Computed values

cubic Ni3InC in Pm-3m, No. 221; r2SCAN meta-GGA; fraction of incident solar radiation absorbed by a flat surface: 52 %; plasmonic quality factor −ε_1/ε_2 at 633 nm: 0.00; reflectivity at 633 nm: 45 %; light transmittance τ_v of a layer of thickness 10 nm under daylight illumination: 39 %; 633 nm reflectivity contrast between light polarizations: 0 points; avg. imaginary dielectric constant from band-to-band transitions (800–2500 nm): 24.6
antiperovskite Nd3InC; r2SCAN meta-GGA; fraction of incident solar radiation absorbed by a flat surface: 52 %; plasmonic quality factor −ε_1/ε_2 at 633 nm: 0.00; reflectivity at 633 nm: 49 %; light transmittance τ_v of a layer of thickness 10 nm under daylight illumination: 23 %; 633 nm reflectivity contrast between light polarizations: 0 points; ratio of the second-largest to the largest principal plasma energy: 1
CaMgCd2 in Fm-3m; r2SCAN meta-GGA; fraction of incident solar radiation absorbed by a flat surface: 26 %; plasmonic quality factor −ε_1/ε_2 at 350 nm: 0.79; reflectivity at 350 nm: 58 %; light transmittance τ_v of a layer of thickness 10 nm under daylight illumination: 38 %; 350 nm reflectivity contrast between light polarizations: 0 points; ratio of the second-largest to the largest principal plasma energy: 1
tetragonal BaNiSn3 in I4mm, No. 107; r2SCAN meta-GGA; fraction of incident solar radiation absorbed by a flat surface: 41 %; plasmonic quality factor −ε_1/ε_2 at 633 nm: 0.14; reflectivity at 633 nm: 59 %; light transmittance τ_v of a layer of thickness 10 nm under daylight illumination: 22 %; 633 nm reflectivity contrast between light polarizations: 1 points; avg. imaginary dielectric constant from band-to-band transitions (800–2500 nm): 31.0
orthorhombic VCrB2 in Amm2, No. 38; r2SCAN meta-GGA; fraction of incident solar radiation absorbed by a flat surface: 42 %; plasmonic quality factor −ε_1/ε_2 at 633 nm: 0.01; reflectivity at 633 nm: 56 %; 633 nm reflectivity contrast between light polarizations: 3 points; ratio of the second-largest to the largest principal plasma energy: 0.98
tetragonal Th2Al2B9 in I4/mmm, No. 139; r2SCAN meta-GGA; fraction of incident solar radiation absorbed by a flat surface: 42 %; plasmonic quality factor −ε_1/ε_2 at 555 nm: 0.00; reflectivity at 555 nm: 44 %; light transmittance τ_v of a layer of thickness 10 nm under daylight illumination: 38 %; 555 nm reflectivity contrast between light polarizations: 9 points; ratio of the second-largest to the largest principal plasma energy: 1
ThAsSe in I4/mmm; r2SCAN+rVV10; fraction of incident solar radiation absorbed by a flat surface: 56 %; plasmonic quality factor −ε_1/ε_2 at 633 nm: 0.00; reflectivity at 633 nm: 33 %; light transmittance τ_v of a layer of thickness 200 nm under daylight illumination: 0.0 %; 633 nm reflectivity contrast between light polarizations: 5 points; ratio of the second-largest to the largest principal plasma energy: 1
orthorhombic Y2Pt in Pnma, No. 62; r2SCAN meta-GGA; fraction of incident solar radiation absorbed by a flat surface: 49 %; plasmonic quality factor −ε_1/ε_2 at 450 nm: 0.08; reflectivity at 450 nm: 40 %; 450 nm reflectivity contrast between light polarizations: 23 points